When CCHO(a) → CCO(a) + H(a) on the Mo(321) facet is calculated with r2SCAN+rVV10//rev-vdW-DF2 (remark: not checked against measurements), the reaction energy (each species adsorbed separately) is -0.11 eV. We ran r2SCAN+rVV10 on the reaction Cl* + H* → HCl (ligand's removal by adsorbed hydrogen; following HCl → Cl* + H*) on bare Ru(0001) (1.01 nm² cell) (remark: not checked against measurements) and found that its reaction energy (to the separated products) is 2.62 eV, its reaction energy (to the adsorbed products, before desorption) is 2.16 eV and its desorption energy of the gaseous product is 0.46 eV. When the reaction MoO* → Mo* + O* on Si-terminated hexagonal MoSi2(10-11) is calculated with r2SCAN+rVV10//rev-vdW-DF2 (remark: this method puts whole depositions too far uphill), the reaction energy (each species adsorbed separately) is 0.46 eV. When I atom transfer from adsorbed SiCl$_2$I$_2$ to the Si-terminated TaSi$_2$(10$\bar{1}$2) surface, leaving SiCl$_2$I* is calculated with r2SCAN+rVV10//rev-vdW-DF2 (remark: not checked against measurements; the surface itself rearranges), the reaction energy (each species adsorbed separately) is -1.66 eV.